First-principles data

Calculations on the recoil ejection of GaF2 from the surface of OH-terminated a-InGaZnO$_4$, reconstructed, then dosed with HF at 6.9 nm⁻² (individual trajectory after a 11.92 eV surface-normal kick toward the vacuum on GaF$_2$ as a whole, linked to the slab by 2 Ga–O bonds, its Ga located 1.08 Å below the uppermost atom, 1.16 nm² cell at 0 K) with r2SCAN molecular dynamics (remark: a learned potential made the glass) yield a force pulling the GaF2 back (at 151.3 fs) of 0.21 eV/Å.